r²SCAN molecular dynamics run on H-passivated Si(100)-2×1 (one H on every dimer atom) after H-to-F exchange at an areal density of 1.7 nm⁻², recoil ejection of F from the surface, kick along the outward normal to the F atom, which has 1 F-Si bond to the surface and is outermost, 1.18 nm² cell at 0 K, one trajectory after a recoil of 6.778 eV finished: pull-back force on F at 6.78 fs = 3.82 eV/Å, pull-back force on F at 14.87 fs = 2.94 eV/Å, pull-back force on F at 23.87 fs = 2.14 eV/Å, pull-back force on F at 35.87 fs = 1.15 eV/Å, pull-back force on F at 49.37 fs = 0.55 eV/Å